DFT results

We ran r2SCAN with the gap of HSE06, with independent particles on SrLaZnRuO6 in F-43m and found that its extinction coefficient k of the film at 365 nm is 0.73 and its film refractive index at 365 nm is 2.48.

We ran HSE06 hybrid DFT on ZnCrO4 in Cmcm and found that its calculated VBM–CBM gap is 3.34 eV.